crystal & space group & system & method & remark & net μ$_{spin}$ per cell [μ_B] & largest on-site spin moment [μ_B] \\
\hline
YScSi$_{2}$O$_{7}$ & C2 & Ga substitutional on Si, 1/6 substitution & PBEsol & - & 1 & 0.284 \\
RbAu & Pm$\bar{3}$m & Zn substitutional on Au, 1/16 substitution & r2SCAN & doubtful & 0.250 & 0.040 \\
cubic SrCl$_{2}$ & - & neutral H at an interstitial site, calculated in a cell of 24 atoms & PBE+D3 & - & 1 & 0.735 \\
MgCdSSe & Pmm2 & N substituting for Se (site 1 of 3), 1 in 6 & PBEsol & doubtful: the moment doesn't fit the electron count, so bands are partly filled on this k-mesh & 0.824 & 0.219 \\
InAlO$_{3}$ & R32 & Zn substitutional on In, 1/8 substitution & vdW-DF-cx & doubtful: the moment doesn't fit the electron count, so bands are partly filled on this k-mesh & 0.729 & 0.083 \\
lonsdaleite (C) & P63/mmc & Ga substituting for C, 1 in 72 & r²SCAN+D3(BJ) & doubtful: the moment doesn't fit the electron count, so bands are partly filled on this k-mesh & 0.544 & 0.047 \\
AgInCr$_{4}$Se$_{8}$ & F$\bar{4}$3m & neutral Ag on the Cr site, calculated in a cell of 28 atoms & PBEsol & - & 19.25 & 2.751 \\
ordered NaBr$_{0.25}$Cl$_{0.75}$ & Pm$\bar{3}$m & Te substitutional on Cl, 1/12 substitution & SCAN & - & 1 & 0.452 \\
Ga6PAs3Sb2 & P3m1 & neutral As vacancy (site 1 of 3), 36-atom cell & PBE & doubtful & 0.351 & 0.043 \\
BN & P$\bar{6}$m2 & neutral N vacancy (site 2 of 2), calculated in a cell of 36 atoms & r²SCAN+rVV10 & - & 1 & 0.104 \\
TaNb$_{2}$BiO$_{10}$ & Amm2 & Mo substitutional on Nb (site 1 of 2), 1/4 substitution & PBE & - & 1 & 0.136 \\
K$_{2}$TaNbO$_{6}$ & Pm & P substitutional on O (site 5 of 6), x_P = 16.7% & PBE & doubtful: the moment doesn't fit the electron count, so bands are partly filled on this k-mesh & 0.667 & 0.611 \\